DFT results

Compound, Space group, Method, Remark, Result
sodium indium sulfide (NaInS2), R-3m, r²SCAN, -, ΔE_rxn for S(s) loss 1.58 eV per S atom; first-step mass loss due to S release 7.9 %
NaTlGa2S4, P4/mcc, r2SCAN+rVV10, the crystal is unstable, ΔE_rxn for S(s) loss 0.76 eV per S atom
AcTh2PS4, P2_12_12_1, r2SCAN+rVV10, the crystal is unstable, ΔE_rxn for S(s) loss 1.63 eV per S atom
K3VS4 (tripotassium tetrathiovanadate), Cmc2_1, r2SCAN+rVV10, the crystal is unstable, ΔE_rxn for S(s) loss 1.25 eV per S atom
Sr2GeS4, P21/m, r²SCAN, -, ΔE_rxn for S(s) loss 0.79 eV per S atom; first-step mass loss due to S release 17.0 %
perovskite CaZrS3, Pnma, r²SCAN, the crystal is unstable, ΔE_rxn for S(s) loss 0.80 eV per S atom
La2SnS5, Pbam, r2SCAN+rVV10, -, ΔE_rxn for S(s) loss 0.86 eV per S atom; first-step mass loss due to S release 5.8 %
P4S6 (tetraphosphorus hexasulfide), P2_1/m, r2SCAN+rVV10, the crystal is unstable, ΔE_rxn for S(s) loss 0.25 eV per S atom
Na4SnS4, P-421c, r2SCAN+rVV10, -, ΔE_rxn for S(s) loss 1.37 eV per S atom; first-step mass loss due to S release 18.9 %
potassium magnesium hafnium sulfide (K2MgHfS4), P2/m, r2SCAN+rVV10, -, ΔE_rxn for S(s) loss 2.74 eV per S atom; first-step mass loss due to S release 7.8 %